DFT results

- OH/NH-terminated β-Si3N4(0001) with 6.0 OH nm⁻² and 6.0 NH nm⁻², F atom (in HF, which has no bond to the surface; bonded to H; donating an H bond to O) of reacted F2 (split into HF (with H from the slab, with no bond to the surface) and F (on N)), θ = 0.67 nm⁻²: PBEsol ΔSCF on r²SCAN+rVV10 geometries (remark: its lab check passed, but had no case like this; the surface is metastable, as it has a lower form; other products may be lower) fluorine 1s ionisation energy referred to the adsorbate-free surface's vacuum level after calibration against a single measured line 691.61 eV
- hydroxylated monoclinic HfO2(-111), with 2.3 terminal OH and 2.3 bridging OH per nm², F atom (bonded to Hf of the surface; accepting an H bond from O) of reacted XeF2 (split into Xe (on Hf) and 2 × F (on Hf)), coverage 0.76 per nm²: PBEsol ΔSCF on r²SCAN+rVV10 geometries (remark: its lab check passed, but had no case like this; other products may be lower) fluorine 1s ionisation energy referred to the adsorbate-free surface's vacuum level after calibration against a single measured line 689.75 eV
- pristine RuAl(110), F atom (bonded to Ti, and to Al of the surface; one of 2 alike) of intact adsorbed TiF4, θ = 1.00 nm⁻²: RPBE ΔSCF on r²SCAN+rVV10 geometries (remark: its lab check passed, but had no case like this) binding energy of the F 1s photoemission line (zero at the Fermi level, calibrated using one measured line) 684.53 eV
- Si(100)-(2×1) slab with one OH at the same end of every dimer in a row and one H at the opposite end, F atom (bonded to Si of the surface; one of 3 alike) of reacted ClF3 (split into Cl (on Si) and 3 × F (on Si)), θ = 0.85 nm⁻²: r²SCAN ΔSCF on r²SCAN+rVV10 geometries (remark: other products may be lower) fluorine 1s ionisation energy referred to the adsorbate-free surface's vacuum level after calibration against a single measured line 689.65 eV
- α-cristobalite SiO2(101) with 4.9 single silanols per nm², F atom (in C2H5F4W; bonded to W) of the adsorbed product of the step O-WF5* + BEt3 → O-WEtF4* + BEt2F (earlier: WF6 binds at O-H and loses F as HF), coverage 0.61 per nm²: HSE06 ΔSCF on r²SCAN+rVV10 geometries (remark: its lab check passed, but had no case like this; the product may have lower forms; less sure, as electrons probably drifted into a level that the hole pulls down) fluorine 1s ionisation energy referred to the adsorbate-free surface's vacuum level after calibration against a single measured line 692.01 eV
- a-Al2O3 functionalized with OH at 7.2 groups/nm², F atom (bonded to Al of the surface; accepting an H bond from O) of reacted F2 (split into 2 × F (on Al)), θ = 0.90 nm⁻²: r²SCAN ΔSCF on r²SCAN+rVV10 geometries (remark: its lab check passed, but had no case like this; one small patch, and a learned potential made the glass; the surface is metastable, as it has a lower form; other products may be lower) fluorine 1s ionisation energy referred to the adsorbate-free surface's vacuum level after calibration against a single measured line 691.23 eV
- a-InGaZnO4 functionalized with OH at 6.9 groups/nm², F atom (in F6Mo; bonded to Mo, and to Zn of the surface) of reacted MoF6 (turned into F6MoO (with O from the slab, on In and Zn)), θ = 0.86 nm⁻²: PBEsol ΔSCF on r²SCAN+rVV10 geometries (remark: its lab check passed, but had no case like this; one small patch, and a learned potential made the glass; the surface is metastable, as it has a lower form; other products may be lower) fluorine 1s ionisation energy referred to the adsorbate-free surface's vacuum level after calibration against a single measured line 689.78 eV
- uncovered (0001) face of cobalt, F atom (in F5Mo; bonded to Mo) of reacted MoF6 (split into F5Mo (on Co) and F (on Co)), θ = 1.19 nm⁻²: r²SCAN ΔSCF on r²SCAN+rVV10 geometries (remark: its lab check passed, but had no case like this; other products may be lower) binding energy of the F 1s photoemission line (zero at the Fermi level, calibrated using one measured line) 683.41 eV
- bare Ru(0001), F atom (bonded to C; F-C 1.34 Å; one of 3 alike) of intact adsorbed hexafluoroacetylacetone (enol), coverage 0.99 per nm²: PBEsol ΔSCF on r²SCAN+rVV10 geometries (remark: its lab check passed, but had no case like this) binding energy of the F 1s photoemission line (zero at the Fermi level, calibrated using one measured line) 687.50 eV
- uncovered (111) face of copper, F atom (bonded to 3 Cu of the surface; one of 2 alike) of reacted F2 (split into 2 × F (on Cu)), θ = 1.14 nm⁻²: r²SCAN ΔSCF on r²SCAN+rVV10 geometries (remark: its lab check passed, but had no case like this; other products may be lower) binding energy of the F 1s photoemission line (zero at the Fermi level, calibrated using one measured line) 683.02 eV
- pristine NiAl(110), F atom (in C4F4; bonded to C; F-C 1.37 Å; one of 2 alike) of reacted hexafluorobutadiene (split into 2 × F (on Al) and C4F4 (on Al and Ni)), θ = 1.08 nm⁻²: PBEsol ΔSCF on r²SCAN+rVV10 geometries (remark: its lab check passed, but had no case like this; other products may be lower) binding energy of the F 1s photoemission line (zero at the Fermi level, calibrated using one measured line) 685.70 eV
- uncovered (110) face of molybdenum, F atom (in F3W; bonded to W) of the adsorbed product of the step WF4* → WF3* + F* (earlier: WF6 dissociates at its bond to F, then the fragment gives F to the face), θ = 0.89 nm⁻²: RPBE ΔSCF on r²SCAN+rVV10 geometries (remark: its lab check passed, but had no case like this; the product may have lower forms) binding energy of the F 1s photoemission line (zero at the Fermi level, calibrated using one measured line) 683.47 eV
- Si-terminated bare CoSi2(111) surface (outermost trilayer Si-Co-Si), F atom (in F4Mo; bonded to Mo; one of 3 alike) of reacted MoF6 (split into F4Mo (on Co and Si) and 2 × F (on Si)), θ = 0.91 nm⁻²: RPBE ΔSCF on r²SCAN+rVV10 geometries (remark: its lab check passed, but had no case like this; other products may be lower) binding energy of the F 1s photoemission line (zero at the Fermi level, calibrated using one measured line) 684.31 eV
- pristine monoclinic ZrO2(-111), F atom (bonded to 3 Zr of the surface) of reacted F2 (split into 2 × F (on Zr)), θ = 0.75 nm⁻²: r²SCAN ΔSCF on r²SCAN+rVV10 geometries (remark: its lab check passed, but had no case like this; other products may be lower) fluorine 1s ionisation energy referred to the adsorbate-free surface's vacuum level after calibration against a single measured line 690.34 eV
- pristine AlN(10-10), F atom (bonded to Al of the surface; F-surface Al 1.66 Å) of reacted NF3 (split into N (on N) and 3 × F (on Al)), θ = 1.08 nm⁻²: HSE06 ΔSCF on r²SCAN+rVV10 geometries (remark: its lab check passed, but had no case like this; other products may be lower) fluorine 1s ionisation energy referred to the adsorbate-free surface's vacuum level after calibration against a single measured line 688.25 eV
- clean C54-TiSi2(001), F atom (in F4W; bonded to W, and to Ti of the surface; one of 2 alike) of reacted WF6 (split into F4W (on Si and Ti), F (on Si and Ti) and F (on Ti)), θ = 0.64 nm⁻²: PBEsol ΔSCF on r²SCAN+rVV10 geometries (remark: its lab check passed, but had no case like this; the thin slab distorts; the surface is metastable, as it has a lower form; other products may be lower) binding energy of the F 1s photoemission line (zero at the Fermi level, calibrated using one measured line) 685.36 eV
- uncovered (111) face of rhodium, F atom (bonded to W; one of 3 alike) of intact adsorbed WF6, θ = 1.01 nm⁻²: r²SCAN ΔSCF on r²SCAN+rVV10 geometries (remark: its lab check passed, but had no case like this) binding energy of the F 1s photoemission line (zero at the Fermi level, calibrated using one measured line) 683.64 eV